Relaxed structures from a DFT study of the aqueous equilibrium [As(C4H3O6)(OH)3]⁻ ⇌ [As(C4H2O6)(OH)3]²⁻ + H⁺; ligand, in any protonation state: L-tartrate

They can include metastable forms and fragments. Learned potentials proposed many of the starting structures.

A dissolved species (1 As, 4 C, 7 H and 10 O atoms, charge -2, singlet), relaxed in B3LYP-D4 in a continuum of water:
22
pbc="F F F"
As 1.357 -0.113 -1.089
O 0.508 -1.854 -0.556
C -0.712 -1.746 -0.137
O -1.402 -2.7 0.222
C -1.246 -0.31 -0.115
O -0.316 0.57 -0.695
C -1.588 0.124 1.32
O -0.422 0.127 2.133
C -2.235 1.531 1.341
O -3.28 1.702 0.671
O -1.645 2.385 2.058
H -2.182 -0.313 -0.699
H -2.329 -0.588 1.724
O 0.787 -0.411 -2.801
O 2.867 -1.054 -1.485
O 1.96 0.075 0.632
O 1.961 1.527 -1.569
H -0.411 1.034 2.512
H 2.304 1.956 -0.77
H 1.186 0.158 1.234
H 3.375 -1.17 -0.666
H 1.462 -0.931 -3.264

A dissolved species (1 As, 4 C, 5 H and 9 O atoms, charge -2, singlet), relaxed in B3LYP-D4 in a continuum of water:
19
pbc="F F F"
As 2.222 0.711 0.242
O 0.209 -0.258 2.811
C -0.772 -0.359 1.934
O -1.92 -0.568 2.292
C -0.359 -0.251 0.461
O 0.442 0.918 0.252
C -1.497 -0.254 -0.548
O -2.399 0.817 -0.342
C -0.91 -0.186 -1.984
O -1.478 0.609 -2.768
O 0.075 -0.93 -2.256
H 0.225 -1.168 0.269
H -2.024 -1.222 -0.457
O 2.907 2.186 -0.02
O 2.527 -0.119 1.667
O 2.485 -0.359 -1.136
H 1.146 -0.197 2.386
H -2.496 1.225 -1.226
H 1.618 -0.595 -1.575

A dissolved species (1 As, 4 C, 5 H and 9 O atoms, charge -2, singlet), relaxed in B3LYP-D4 in a continuum of water:
19
pbc="F F F"
As 0.829 -0.394 -0.911
O -1.097 -0.21 -1.755
C -1.853 0.416 -0.911
O -3.072 0.567 -1.03
C -1.048 0.916 0.299
O 0.237 1.232 -0.192
C -0.82 -0.293 1.246
O -0.105 -1.232 0.471
C -0.029 0.164 2.498
O -0.69 0.768 3.381
O 1.209 -0.082 2.538
H -1.516 1.774 0.794
H -1.78 -0.729 1.562
O 0.963 -2.009 -1.686
O 1.51 0.399 -2.386
O 2.378 -0.391 -0.002
H 1.39 -1.909 -2.552
H 1.383 1.359 -2.316
H 2.112 -0.345 0.952

A dissolved species (1 As, 4 C, 5 H and 9 O atoms, charge -2, singlet), relaxed in B3LYP-D4 in a continuum of water:
19
pbc="F F F"
As 1.527 -0.345 1.269
O 1.397 -1.71 -0.241
C 0.782 -1.28 -1.289
O 0.623 -1.926 -2.326
C 0.245 0.143 -1.143
O 0.658 0.69 0.099
C -1.288 0.163 -1.25
O -1.867 -0.73 -0.319
C -1.825 1.599 -1.025
O -1.463 2.486 -1.834
O -2.589 1.744 -0.033
H 0.669 0.749 -1.958
H -1.55 -0.141 -2.277
O 1.229 0.977 2.482
O 3.176 -0.504 1.329
O 0.506 -1.536 2.109
H -2.381 -0.152 0.282
H 1.917 0.921 3.165
H 0.235 -1.146 2.959

A dissolved species with 12 outer waters (1 As, 4 C, 31 H and 22 O atoms, charge -2, singlet), relaxed in B3LYP-D4 in a continuum of water:
58
pbc="F F F"
As 0.803 -0.606 -0.871
O 0.249 -2.485 -0.601
C -0.782 -2.631 0.168
O -1.2 -3.728 0.538
C -1.444 -1.316 0.588
O -0.769 -0.225 0.013
C -1.505 -1.172 2.118
O -0.199 -1.105 2.669
C -2.297 0.095 2.5
O -3.488 0.18 2.129
O -1.652 0.956 3.17
H -2.48 -1.363 0.211
H -2.047 -2.043 2.523
O -0.125 -0.583 -2.437
O 2.3 -1.243 -1.713
O 1.741 -0.726 0.732
O 1.194 1.15 -1.075
H -0.191 -0.265 3.176
H 1.914 1.415 -0.456
H 1.104 -0.765 1.485
H 2.685 -1.984 -1.201
H 0.487 -0.619 -3.206
O -1.477 3.453 1.814
H -1.41 2.596 2.283
H -1.199 3.263 0.886
O 3.109 -3.051 0.412
H 2.675 -2.225 0.741
H 4.002 -3.045 0.786
O -4.591 2.819 -1.173
H -5.548 2.891 -1.305
H -4.475 2.802 -0.19
O 2.508 1.886 -3.439
H 1.922 1.697 -2.672
H 3.378 1.596 -3.099
O -3.08 2.562 4.899
H -2.665 2.396 5.757
H -2.58 1.992 4.266
O 3.449 1.459 0.602
H 3.004 0.629 0.882
H 3.986 1.182 -0.171
O 4.442 0.512 -1.853
H 3.719 -0.161 -1.829
H 5.255 0.017 -2.031
O -2.246 -2.279 -2.842
H -1.464 -1.703 -2.663
H -1.991 -3.148 -2.499
O -4.195 2.791 1.548
H -4.04 1.85 1.802
H -3.296 3.184 1.637
O 1.317 -5.187 0.925
H 0.44 -4.791 0.759
H 1.95 -4.455 0.759
O 1.89 -0.661 -4.447
H 2.296 -1.119 -3.686
H 2.114 0.282 -4.269
O -0.849 2.964 -0.836
H -0.121 2.304 -0.934
H -0.526 3.76 -1.283

A dissolved species with 12 outer waters (1 As, 4 C, 29 H and 21 O atoms, charge -2, singlet), relaxed in B3LYP-D4 in a continuum of water:
55
pbc="F F F"
As -0.277 0.141 -0.865
O -2.115 0.66 -1.549
C -2.83 1.156 -0.574
O -4.023 1.428 -0.657
C -1.987 1.314 0.702
O -0.681 1.601 0.257
C -1.865 -0.082 1.366
O -1.266 -0.887 0.379
C -0.985 0.036 2.63
O -1.527 0.542 3.649
O 0.214 -0.349 2.555
H -2.373 2.09 1.371
H -2.853 -0.485 1.637
O -0.336 -1.254 -1.975
O 0.471 1.219 -2.088
O 1.267 -0.254 -0.004
H 0.524 -1.35 -2.462
H 1.193 1.786 -1.7
H 1.031 -0.338 0.955
O -2.281 0.172 -4.392
H -2.338 0.331 -3.431
H -1.318 0.217 -4.578
O 2.568 2.651 -1.13
H 2.303 2.742 -0.181
H 3.152 1.869 -1.167
O -0.847 -3.58 0.676
H -1.213 -3.813 -0.204
H -0.986 -2.604 0.7
O 2.164 1.256 3.518
H 1.496 0.584 3.225
H 3.011 0.787 3.549
O 3.521 -0.06 -1.475
H 4.295 -0.482 -1.073
H 2.786 -0.173 -0.824
O 1.462 2.93 1.377
H 0.65 2.456 1.086
H 1.812 2.384 2.115
O -4.111 1.453 3.666
H -3.183 1.11 3.654
H -4.352 1.478 4.604
O -1.823 -3.555 -1.97
H -1.314 -2.711 -2.012
H -1.415 -4.125 -2.64
O 0.53 0.483 -4.707
H 0.526 0.841 -3.786
H 1.038 -0.341 -4.594
O 1.847 -3.092 0.001
H 0.942 -3.382 0.254
H 1.738 -2.127 -0.11
O 0.173 1.616 5.56
H -0.463 1.208 4.926
H 1.011 1.597 5.059
O 2.037 -1.551 -3.306
H 2.671 -1.071 -2.72
H 2.328 -2.475 -3.298
